DFT results

Formula & Symmetry & Case & Method & Remark & Result \\
\hline
CdCu4Ti & F-43m, No. 216 & on the lattice of ZrCu4Cd & HSE06 & - & calculated energy gap 0.00 eV \\
MoV2Te6 & C2/m, No. 12 & - & HSE06 & - & calculated energy gap 0.00 eV \\
MoAl & R-3m, No. 166 & - & PBEsol+SOC & - & calculated energy gap 0.00 eV \\
C6H8B2O4 & P-1, No. 2 & - & r2SCAN+rVV10 & - & conduction-band effective mass 1.73 mₑ \\
Al2Ga2N3P & Cm, No. 8 & - & PBEsol & - & volume 13.0 Å^3/atom \\
SnTiBa2O6 & P4/mmm, No. 123 & +3.6% shear strain between [001] and [110] & HSE06 & - & average nearest-neighbor distance 2.157 Å; min. Sn–1NN distance 2.032 Å; maximum distance from Sn to its first-shell neighbors 2.077 Å \\
Sr4As2ClBr & Imma, No. 74 & - & PBEsol & - & volume 30.6 Å^3/atom \\
K3TeO3F3 & R3 & -1.5% biaxial strain in the (0001) plane & r²SCAN & - & conduction-band effective mass 0.76 mₑ \\
Ba2SrZr2PbO9 & P-3m1 & - & HSEsol & - & calculated energy gap 4.61 eV \\
Ga4AlInN6 & R3 & +2% biaxial strain in the (11-20) plane & SevenNet-0 (machine-learned potential) & - & volume 12.5 Å^3/atom \\
NiCs2IClBr2 & Pm, No. 6 & - & r²SCAN & - & bulk elastic modulus 10 GPa \\
Sn2CdO2I2 & C2/m, No. 12 & on the lattice of CdSn2O2Br2 & HSE06 & - & calculated smallest direct gap 2.262 eV \\
InRh2Fe & P4/mmm, No. 123 & spins parallel & r²SCAN & - & net spin moment 1.08 μB per atom \\
In5AlAs4Sb2 & Pmm2 & - & PET-OMat-S (machine-learned potential) & - & volume 30.7 Å^3/atom \\
Au & I4/mmm, No. 139 & - & r²SCAN & doubtful & elastic constant C12 144.2 GPa; elastic constant C33 215.9 GPa \\
PbCdAg2SSe3 & Amm2, No. 38 & - & MACE-MPA-0 (machine-learned potential) & - & bulk elastic modulus 41 GPa \\
TaTl2KSe4 & I-42m, No. 121 & on the lattice of RbTl2TaSe4 & r²SCAN & - & harmonic mean of the directional hole effective masses 0.625 mₑ; shear modulus (VRH average) 4.84 GPa; Young's modulus (Voigt–Reuss–Hill average) 13.24 GPa; elastic constant C11 46.83 GPa; elastic constant C12 6.45 GPa \\
AlPt2Ti & Fm-3m, No. 225 & - & r²SCAN & - & formation energy -1.00 eV per atom \\
rhombohedral FeLaO3 & R-3c, No. 167 & - & HSE06 & doubtful & calculated energy gap 1.92 eV \\
Na2UF6 & P321 & - & PBEsol & - & formation energy -3.20 eV per atom \\
GaKSiS4 & C2, No. 5 & - & HSE06 & - & E_rel (reference: I-4 ordering, 100% unlike pairs) 29.02 meV per atom \\
InGaAl3P5 & R3m & +1.2% biaxial strain in the (0001) plane & LDA & - & calculated energy gap 1.07 eV \\
NbS2 & P6_3mc, No. 186 & - & r2SCAN+D3(BJ) & - & DOS within ~0.2 eV of E_F 0.605 states/eV per atom \\
GaHf4V3 & Pmmm, No. 47 & - & PBEsol & - & net spin moment 0.71 μB per atom \\